Calculated properties

| Formula | Space group | Method | Electric field gradient (EFG) Vzz at nickel nuclei [×10²¹ V/m²] | EFG asymmetry (Ni) | Magnitude of the Ni quadrupole coupling constant [MHz] | Maximum nickel nuclear quadrupole resonance (NQR) frequency [MHz] | Electric field gradient (EFG) Vzz at indium nuclei [×10²¹ V/m²] | EFG asymmetry (In) |
|---|---|---|---|---|---|---|---|---|
| Er2Ni2In | Cmmm | DFT-r2SCAN | 5.62 | 0.58 | 22.0 | 11.6 | -13.4 | 0.23 |